Computed values

[r²SCAN] Sr2FeO2F2 (space group I4/mmm) (remark: without LO-TO splitting): ω_max(Γ) = 480 cm⁻¹
[PET-MAD-S 1.6+D3(BJ) (machine-learned potential)] FrLuTe2 (space group P6_3/mmc) (remark: without LO-TO splitting): ω_max(Γ) = 142 cm⁻¹
[rVV10] As2Se3 (space group Pnma), fixed As2S3 cell (remark: without LO-TO splitting): ω_max(Γ) = 255 cm⁻¹
[HSE06] Pb5SnTe6 (space group C2/m), (100) biaxial strain, ε = +1.5% (remark: without LO-TO splitting): ω_max(Γ) = 105 cm⁻¹
[HSE06] MnCu2Ga (space group P4/mmm) (remark: not the ground state; doubtful: it relaxed to a cell whose proportions differ from the given one's by over 8%; without LO-TO splitting): ω_max(Γ) = 225 cm⁻¹
[GGA-PBEsol] Ga4PAs2Sb (space group I-4), -3% uniaxial strain along [110] (remark: without LO-TO splitting): ω_max(Γ) = 346 cm⁻¹
[HSE06+D3] AgCOBr (space group Pmn2_1) (remark: without LO-TO splitting): ω_max(Γ) = 2228 cm⁻¹
[PET-MAD-S 1.6 (machine-learned potential)] ScPdAg (space group Cmcm), strained +3% in shear between [010] and [100] (remark: without LO-TO splitting): ω_max(Γ) = 224 cm⁻¹
[r²SCAN] Sb4AlNAs4 (space group I-4), -1% [110] uniaxial strain (remark: without LO-TO splitting): ω_max(Γ) = 392 cm⁻¹
[rVV10] MnTeF (space group P3m1), on the lattice of MnSeF (remark: without LO-TO splitting): ω_max(Γ) = 277 cm⁻¹
[GGA-PBEsol] α-LiIO3 (remark: without LO-TO splitting): ω_max(Γ) = 777 cm⁻¹ [measured: highest zone-centre phonon = 848 cm⁻¹ (single crystal, E1 polar mode, Raman)]
[LDA] ordered Ba0.5Sr0.5GeO3 (space group Fm-3m) (remark: without LO-TO splitting): ω_max(Γ) = 768 cm⁻¹